At the HSE06 on r2SCAN geometries level, a Zn atom (bonded to 5 O; to 4 O without the defect; 2.89 Å from the defect) at interstitial H (charge +1; as a hydroxyl; nearest metals Ga at 2.5 Å, Zn at 2.5 Å, Zn at 2.9 Å, In at 3.1 Å and In at 3.4 Å) in amorphous InGaZnO4 of low density (5.24 g/cm³) (remark: such values missed their lab check; a learned potential made the glass) shows a ⁶⁷Zn quadrupole coupling C_Q (eQV_zz/h) of 17.9 MHz.